[DFT (r2SCAN)] W24Mo7Ge in Fm-3m: magnetic moment = 0.00 μB/atom
[hybrid DFT (HSE06)] YZn8Sc15O32 in R-3m: magnetic moment = 0.00 μB/atom
[DFT (r2SCAN)] HfZr8Nb7C16 in P-1: magnetic moment = 0.00 μB/atom
[hybrid DFT (HSE06)] weberite-type La3TaO7: magnetic moment = 0.00 μB/atom
[DFT (r2SCAN)] Hf3Co2In3 in Cmcm (remark: the magnetic order is undecided): magnetic moment = 0.00 μB/atom
[DFT (r2SCAN)] ScSi2 in Cmcm: magnetic moment = 0.00 μB/atom
[r²SCAN+rVV10] α-OsP4 in P21/c: magnetic moment = 0.00 μB/atom
[r²SCAN+rVV10] Ca3YTe4 in Cmmm: magnetic moment = 0.00 μB/atom